Calculated properties

At the optB86b-vdW level, rhombohedral NaS2Sb (R-3m) shows a ΔHf of -0.72 eV/atom.